Simulation summary

| Compound | System | Functional | Result |
|---|---|---|---|
| Sn(CH3)4 + AlCl3 → Sn(CH3)3Cl + Al(CH3)Cl2 ligand-exchange transition state in the gas phase | singlet path | ωB97X-D3(BJ) | imaginary frequency magnitude 127 cm^-1; bond length d_Sn–Cl of the additional bond between the two reacting species 3.27 Å; Sn–Cl Mayer BO (additional inter-reactant bond) 0.12; net Hirshfeld charge on the first reactant moiety 0.25 e |
| activated complex through which HfI<sub>4</sub> and In(CH<sub>3</sub>)<sub>3</sub> exchange ligands in the gas phase to form Hf(CH<sub>3</sub>)I<sub>3</sub> and In(CH<sub>3</sub>)<sub>2</sub>I | singlet pathway, elementary step 1 of 2 | ωB97X-D3(BJ) | imaginary frequency magnitude 23 cm^-1; net Hirshfeld charge on the first reactant moiety 0.21 e |
| transition state for the gas-phase protolysis reaction IrF<sub>5</sub>I + HI → IrF<sub>4</sub>I<sub>2</sub> + HF | quartet path, step 2 of 2 | ωB97X-D3(BJ) | imaginary frequency magnitude 69 cm^-1; net Hirshfeld charge on the first reactant moiety -0.20 e; net spin population on the first reactant fragment 2.05 |